According to PBE+D3(BJ), Hf2Ta2TiSe10 in P3m1 (+0.5% biaxial strain in the (0001) plane) has an average DOS within approximately ±0.4 eV of the Fermi level of 0.356 states/eV per atom, a strain energy per atom of 0.464 meV atom⁻¹ and a mean in-plane stress (negative in compression) of 0.683 GPa.
At the r²SCAN level, K3NaCuCl6 in R-3m (remark: doubtful: the average over energy may be far from the value at the Fermi level itself, and can even change the other way) shows a spin polarization near the Fermi level of -96.47 %.
At the RPBE level, Cd$_7$Ge in P4/mmm, no. 123 (remark: doubtful: it includes the strain energy of another functional's geometry) shows a formation energy from the elements of 0.09 eV per atom.
At the SevenNet-l3i5 (machine-learned potential) level, SnSi3 in Fmm2 (+1.5% biaxial strain in the (010) plane) shows a lowest zone-centre optic mode frequency (negative when imaginary) of 135.1 cm-1.
At the MACE-MPA-0 (machine-learned potential) level, SnMgO$_2$ in P4/nmm, no. 129 (remark: doubtful: it relaxed to a cell whose proportions differ from the given one's by over 8%) shows a V/N of 15.9 A^3/atom.
According to SCAN, FePdB$_2$ in I-4m2, no. 119 has an average DOS within approximately ±0.2 eV of the Fermi level of 0.323 states/eV per atom, a spin polarization near the Fermi level of 14.96 % and a highest spin moment of any atom of 1.448 Bohr magnetons.
At the PBE level, Cs$_2$ZrF$_4$Br$_2$ in P4/mmm, no. 123 (+1% strain applied along the [001] axis) (remark: doubtful) shows a c of 12.46 Å.
According to PET-OMat-S+D3(BJ) (machine-learned potential), ordered Mg$_{0.75}$Zn$_{0.25}$O in Pm-3m, no. 221 has an isotropic shear modulus μ (Hill approximation) of 113.1 GPa, a Young's modulus (Voigt–Reuss–Hill average) of 278.1 GPa, an E − E(R-3m) of -3.09 meV atom⁻¹, a Poisson's ratio (Voigt–Reuss–Hill average) of 0.229, a polycrystalline longitudinal elastic wave velocity v$_l$ of 8.538 km s⁻¹ and a speed of sound (shear waves, polycrystal) of 5.060 km s⁻¹.